Calculated properties

an extra Mg atom in amorphous WSi2, relaxed from the largest voids, mean over sites by r2SCAN (remark: a learned potential made the glass) → Bader charge of Mg at its equilibrium site 1.62 e, volume assigned to magnesium at rest by Bader partitioning of the charge density 5.4 Å^3, magnetic moment of Mg at its equilibrium site 0 μ_B, nearest-neighbour distance from Mg at its equilibrium position 2.57 Å